MoW$_2$Nb in No. 6, at 6 GPa
functional: PBEsol
density of states within about 0.2 eV of the Fermi level: 0.422 states/eV per atom
mean Fermi velocity: 7.686 10⁵ m/s

B2 cobalt aluminide
functional: WC
density of states within about 0.2 eV of the Fermi level: 0.419 states/eV per atom
mean Fermi velocity: 3.169 10⁵ m/s

NiAs2 in Pnnm, on the lattice of CuAs2
functional: PBE
density of states within about 0.2 eV of the Fermi level: 0.488 states/eV per atom

lanthanum dibromide, two-dimensional (2D) nanosheet, +1% biaxial strain in its plane
functional: PBE
density of states within about 0.2 eV of the Fermi level: 1.544 states/eV per atom
energy relative to the unstrained cell: 1.186 meV/atom
mean in-plane stress, positive in tension: 0.359 N/m

CoPt$_3$Ge$_2$Si$_2$ in No. 6
functional: PBE
density of states within about 0.2 eV of the Fermi level: 0.315 states/eV per atom

PtPdSi2 in Pmc21
functional: r²SCAN
density of states within about 0.2 eV of the Fermi level: 0.258 states/eV per atom

CsCl-type cobalt monosilicide in No. 221
functional: r²SCAN
density of states within about 0.2 eV of the Fermi level: 0.335 states/eV per atom
spin polarisation near the Fermi level: -45.19 %
largest spin moment on one atom: 0.953 μB
energy relative to the P213 structure: 154.5 meV/atom

AlAg in No. 166, started as R-3m
functional: PBE
density of states within about 0.2 eV of the Fermi level: 0.293 states/eV per atom
energy relative to the Cmmm structure: -52.98 meV/atom